r2SCAN predicts that BaEuCd4 in P6/mmm has a density of states at the Fermi level of 0.68 per eV per atom.
r2SCAN gives CaAu<sub>2</sub>(SO<sub>4</sub>)<sub>4</sub> in C2/m an average QTAIM charge of Ca of 1.76 e, an average QTAIM charge of Au of 1.31 e, an average QTAIM charge of S of 4.05 e and an average QTAIM charge of O of -1.29 e.
r2SCAN predicts that Ag<sub>3</sub>SeF<sub>2</sub> in Immm has a 4d orbital population per Ag atom (occupied states) of 9.8, an Ag 4d-band center vs. E<sub>F</sub> (occupied states) of -3.15 eV, a 4p orbital population per Se atom (occupied states) of 4.6, a Se 4p-band center vs. E<sub>F</sub> (occupied states) of -3.51 eV, a 2p orbital population per F atom (occupied states) of 5.7 and a F 2p-band center vs. E<sub>F</sub> (occupied states) of -4.54 eV.
HSE06 gives KMnCl<sub>3</sub> in P4/mbm a calculated direct band gap of 5.55 eV.
r2SCAN gives CuAl(SO<sub>4</sub>)<sub>2</sub> in C2/m a formation energy of -1.69 eV per atom.
r2SCAN+U predicts that TlCoScF6 in C2/m has a formation energy of -3.11 eV per atom.
r2SCAN gives Sc<sub>4</sub>MgAg in P4/mmm an optical reflectivity R at 450 nm of 49 %, an optical reflectivity R at 550 nm of 57 %, an optical reflectivity R at 633 nm of 57 % and an optical reflectivity R at 650 nm of 56 %.
r2SCAN+rVV10 gives Ba<sub>2</sub>Ca<sub>2</sub>BiSbSe in I4mm a splitting of the top two valence bands of 0.00 eV.
r2SCAN gives Nb<sub>2</sub>InC in R3m a real part of the dielectric function at 633 nm of 6.2 and an ε″(633 nm) of 18.
r2SCAN predicts that NaEuAg<sub>2</sub>In<sub>4</sub> in Amm2 has a formation energy of -0.33 eV per atom.
r2SCAN+rVV10 predicts that BiIn<sub>2</sub>GaI<sub>6</sub> in R3 has an average QTAIM charge of Bi of 1.15 e, an average QTAIM charge of In of 0.67 e, an average QTAIM charge of Ga of 0.58 e and an average QTAIM charge of I of -0.51 e.
r2SCAN gives BaAg in Cmcm a ρλ product along the least favorable axis of 29.6 ×10⁻¹⁶ Ω m².